First-principles data

An In atom (bonded to 6 O at 2.12 to 2.36 Å) in amorphous multicomponent oxide with In, Ga and Zn cations in a mole ratio of 10:1:1 (melt-quench model no. 4, without defects) was studied in LAK on r2SCAN geometries (remark: such values missed their lab check, which had only other elements; a learned potential made the glass; the sign means little, as η is near 1), where its ¹¹⁵In nuclear quadrupole coupling constant (C_Q) equals -159 MHz.